trigonal Ca₂CdO₃ (space group No. 164) / HSE06 / calculated lowest direct bandgap 4.145 eV
orthorhombic Y₂S₂Se (space group No. 71), substitutional P on the S site, substituted fraction x = 1/14 / r2SCAN+D3(BJ)-ATM (remark: doubtful: it includes the strain energy of another functional's geometry) / substitution energy E_sub 3.5 eV
hexagonal ZrRhGa (space group No. 189), substitutional Sc on the Zr site, dopant: Sc, 11.1% / HSEsol (remark: doubtful: the cells may differ in a second way, such as a distortion that only some of them made, so their differences needn't come from the stated change) / DOS near EF (about ±0.4 eV) 0.425 states/eV per atom
tetragonal V₃Pd₂ (space group No. 139), substitutional W on the vanadium site (13-fold site), substituted fraction x = 1/15 / PBEsol+DMFT / largest long-lived d-shell local moment in the paramagnetic state 0.260 μB / largest instantaneous d-shell moment m_inst 1.931 μB
tetragonal AgCuAl₂S₄ (space group No. 121), (100)-oriented surface, thickness t = 13.3 Å / r2SCAN / calculated band gap Eg 1.1 eV
Si4Ge3Sn (space group Amm2), neutral Si-on-Sn antisite, 32-atom cell / PBE0 / calculated maximum gap around the Fermi energy 1.209 eV / calculated energy separation between the highest filled and lowest empty states 1.209 eV
tetragonal Nb₃Si₂ (space group No. 127), substitutional Au on the Si site, substituted fraction x = 1/12 / rVV10 (remark: doubtful: it includes the strain energy of another functional's geometry) / substitution energy E_sub 1.2 eV
Ac2SiBr2 (space group P-3m1), sheet, 3 layers / r2SCAN+D3(BJ)-ATM / EA 4.1 eV